Simulation summary

According to PET-OMat-S (machine-learned potential), Sr2HfTiO6 (No. 25) ((100) in-plane biaxial strain of -1.5%) has an energy relative to the unstrained cell of 5.760 meV/atom and a mean in-plane stress, positive in tension of -4.827 GPa.